DFT (r2SCAN) run on orthorhombic TiMoNi6 intermetallic (#25) finished: Bader volume averaged over Ti sites = 8.9 Å3, Bader volume averaged over Mo sites = 12.9 Å3, Bader volume averaged over Ni sites = 11.7 Å3
DFT (r2SCAN) run on orthorhombic Sb2O3 (#19) finished: Bader volume averaged over Sb sites = 20.9 Å3, Bader volume averaged over O sites = 15.0 Å3
DFT (r2SCAN) run on trigonal TiEuSbO6 (#149) finished: Bader volume averaged over Eu sites = 15.8 Å3, Bader volume averaged over Ti sites = 6.8 Å3, Bader volume averaged over Sb sites = 8.8 Å3, Bader volume averaged over O sites = 14.1 Å3
DFT (r2SCAN) run on Sc4Ru2ZnSn (R-3m) finished: Bader volume averaged over Sc sites = 11.0 Å3, Bader volume averaged over Ru sites = 27.1 Å3, Bader volume averaged over Zn sites = 19.8 Å3, Bader volume averaged over Sn sites = 26.9 Å3
r2SCAN+U run on Sr2CeMnO6 (P21/c) finished: Bader volume averaged over Sr sites = 16.4 Å3, Bader volume averaged over Ce sites = 14.8 Å3, Bader volume averaged over Mn sites = 6.7 Å3, Bader volume averaged over O sites = 13.3 Å3
r2SCAN+rVV10 run on rhombohedral thallium lanthanum indium chloride (TlLaIn2Cl6) (#146) finished: Bader volume averaged over Tl sites = 31.9 Å3, Bader volume averaged over La sites = 21.7 Å3, Bader volume averaged over In sites = 31.8 Å3, Bader volume averaged over Cl sites = 32.3 Å3
r2SCAN+rVV10 run on tetragonal TcCs2Br5F (#107) finished: Bader volume averaged over Cs sites = 37.5 Å3, Bader volume averaged over Tc sites = 13.2 Å3, Bader volume averaged over Br sites = 35.9 Å3, Bader volume averaged over F sites = 19.2 Å3
DFT (r2SCAN) run on monoclinic lanthanum phosphide (LaP5) (#11) finished: Bader volume averaged over La sites = 21.9 Å3, Bader volume averaged over P sites = 21.9 Å3
r2SCAN+rVV10 run on tetragonal barium silver antimonide (BaAg2Sb2) (#129) finished: Bader volume averaged over Ba sites = 27.7 Å3, Bader volume averaged over Ag sites = 22.5 Å3, Bader volume averaged over Sb sites = 30.7 Å3
DFT (r2SCAN) run on tetragonal lanthanum rhodium gallium silicide (La2Rh4GaSi3) (#115) finished: Bader volume averaged over La sites = 20.0 Å3, Bader volume averaged over Rh sites = 20.2 Å3, Bader volume averaged over Ga sites = 13.9 Å3, Bader volume averaged over Si sites = 14.4 Å3
r2SCAN+U run on Cs3MnO3 (P-1) finished: Bader volume averaged over Cs sites = 33.8 Å3, Bader volume averaged over Mn sites = 12.3 Å3, Bader volume averaged over O sites = 17.4 Å3
DFT (r2SCAN) run on monoclinic strontium palladium scandium oxide (Sr2PdScO6) (#14) finished: Bader volume averaged over Sr sites = 15.9 Å3, Bader volume averaged over Pd sites = 10.0 Å3, Bader volume averaged over Sc sites = 8.0 Å3, Bader volume averaged over O sites = 12.8 Å3
DFT (r2SCAN) run on orthorhombic V6CrRh intermetallic (#65) finished: Bader volume averaged over V sites = 11.7 Å3, Bader volume averaged over Cr sites = 13.7 Å3, Bader volume averaged over Rh sites = 19.8 Å3
DFT (r2SCAN) run on cubic HfFePtAl intermetallic (#216) finished: Bader volume averaged over Hf sites = 12.4 Å3, Bader volume averaged over Fe sites = 15.2 Å3, Bader volume averaged over Pt sites = 25.7 Å3, Bader volume averaged over Al sites = 7.7 Å3
DFT (r2SCAN) run on tetragonal CaMgIn2 intermetallic (#123) finished: Bader volume averaged over Ca sites = 15.6 Å3, Bader volume averaged over Mg sites = 7.7 Å3, Bader volume averaged over In sites = 38.7 Å3
r2SCAN+U run on trigonal tin molybdenum oxide (Sn2MoO6) (#150) finished: Bader volume averaged over Sn sites = 10.1 Å3, Bader volume averaged over Mo sites = 10.3 Å3, Bader volume averaged over O sites = 12.6 Å3